Computed values

* a-InGaZnO₄, O atom (bonded to 1 In, 1 Ga and 2 Zn; 3.41 Å from the defect) at an O vacancy holding one H (charge +1; as H on metal; the missing O was bonded to 1 In, 1 Ga and 2 Zn; nearest metals Zn at 2.1 Å, Ga at 2.1 Å, In at 2.1 Å, Zn at 2.3 Å and Zn at 3.3 Å): r2SCAN (remark: such values missed their lab check; a learned potential made the glass) ¹⁷O quadrupolar coupling constant C_Q -2.91 MHz, EFG asymmetry parameter η 0.22